At the r2SCAN level, migration of the gold interstitial in Ta<sub>2</sub>AlC (P6<sub>3</sub>/mmc) shows a local magnetic moment on Au in the most stable configuration of 0 μB, a ΔV<sub>rel</sub> (ground state) of 16.0 Å³, a minimum Au-Al distance in the ground state of 2.31 angstrom and a minimum Au-Ta distance in the ground state of 2.85 angstrom.